In2Al2NP3 (Pmm2, orthorhombic), +1.5% uniaxial strain parallel to [010] | HSE06 | lattice constant a 3.884 Å | lattice constant b 7.777 Å | lattice constant c 5.300 Å | density 4.051 g/cm³ | mean distance to the nearest neighbour 2.215 Å | shortest distance from P to its first shell of neighbours 2.360 Å
Sc2PdAg (Fm-3m, cubic) | r2SCAN | lattice constant a 6.713 Å | density 6.678 g/cm³ | mean distance to the nearest neighbour 2.907 Å
ordered Zr0.5Ti0.5S2 (P-3m1, trigonal), biaxially strained by -0.75% in the (0001) plane | r2SCAN+D3(BJ) | lattice constant a 3.521 Å | lattice constant c 11.53 Å | density 3.584 g/cm³ | mean distance to the nearest neighbour 2.488 Å | shortest distance from Ti to its first shell of neighbours 2.444 Å | longest distance from Ti to its first shell of neighbours 2.444 Å
thortveitite-type Sc2Ge2O7, biaxially strained by -1.5% in the (100) plane | r2SCAN | lattice constant a 6.646 Å | lattice constant b 8.570 Å | lattice constant c 4.847 Å | density 4.269 g/cm³ | mean distance to the nearest neighbour 1.800 Å | shortest distance from Sc to its first shell of neighbours 2.076 Å
LaLu3N2Se2F2 (Cm, monoclinic), biaxially strained by +0.5% in the (010) plane | r2SCAN | lattice constant a 13.32 Å | lattice constant b 3.796 Å | lattice constant c 9.600 Å | density 7.744 g/cm³ | mean distance to the nearest neighbour 2.378 Å | shortest distance from N to its first shell of neighbours 2.169 Å
Pb4CdSTe4 (R-3m, rhombohedral), +2% uniaxial strain parallel to [1-100] | HSE06 | lattice constant a 4.528 Å | lattice constant c 54.29 Å | density 7.773 g/cm³ | mean distance to the nearest neighbour 3.090 Å | shortest distance from S to its first shell of neighbours 3.006 Å | longest distance from S to its first shell of neighbours 3.103 Å
Au2SnBi2 (P21/m, monoclinic) | PBEsol | lattice constant a 5.727 Å | lattice constant b 4.317 Å | lattice constant c 10.52 Å | density 11.89 g/cm³ | mean distance to the nearest neighbour 2.799 Å | β of the conventional cell 91.23 °
V4AuAlC2 (P-6m2, hexagonal) | r2SCAN | lattice constant a 2.916 Å | lattice constant c 13.16 Å | density 7.741 g/cm³ | mean distance to the nearest neighbour 2.194 Å
ZnAl2SnO6 (P-3m1), +1.6% biaxial strain in the (0001) plane | r2SCAN+D3(BJ) | lattice constant a 3.138 Å | lattice constant c 13.03 Å | density 4.992 g/cm³ | mean distance to the nearest neighbour 1.890 Å | shortest distance from Zn to its first shell of neighbours 2.119 Å | longest distance from Zn to its first shell of neighbours 2.119 Å
ordered MgSe0.4Te0.6 (I-4m2, tetragonal), -0.8% uniaxial strain parallel to [001] | r2SCAN | lattice constant a 4.458 Å | lattice constant c 30.73 Å | density 3.602 g/cm³ | mean distance to the nearest neighbour 2.692 Å | shortest distance from Se to its first shell of neighbours 2.603 Å | longest distance from Se to its first shell of neighbours 2.612 Å
GaAl2Sb3 (Imm2, orthorhombic) | r2SCAN | lattice constant a 4.362 Å | lattice constant b 13.08 Å | lattice constant c 6.158 Å | density 4.623 g/cm³ | mean distance to the nearest neighbour 2.664 Å
Ti3Co2Cu (P4/mmm, tetragonal) | r2SCAN | lattice constant a 3.012 Å | lattice constant c 9.064 Å | density 6.563 g/cm³ | mean distance to the nearest neighbour 2.599 Å | mean distance from Cu to its 14 nearest neighbours 2.803 Å
BaPtZn (P63/mmc, hexagonal) | r2SCAN | lattice constant a 4.446 Å | lattice constant c 9.121 Å | density 8.461 g/cm³ | mean distance to the nearest neighbour 2.856 Å
Ti4Fe (I4/m, tetragonal), at a pressure of 6 GPa | PBEsol | lattice constant a 6.968 Å | lattice constant c 2.935 Å | density 5.764 g/cm³ | mean distance to the nearest neighbour 2.507 Å
Si5CGe4 (I-4m2, tetragonal), at a pressure of 12 GPa | r2SCAN | lattice constant a 3.623 Å | lattice constant c 25.82 Å | density 4.341 g/cm³ | mean distance to the nearest neighbour 2.203 Å | shortest distance from C to its first shell of neighbours 2.027 Å | longest distance from C to its first shell of neighbours 2.027 Å
WAlO4 (Cmmm), -3% uniaxial strain along [001] | r2SCAN | lattice constant a 6.360 Å | lattice constant b 6.713 Å | lattice constant c 2.742 Å | density 7.796 g/cm³ | mean distance to the nearest neighbour 1.889 Å | shortest distance from O to its first shell of neighbours 1.870 Å; vs lab value: unstrained WAlO4 (C2/m): density 7.69 g/cm³ (single crystal)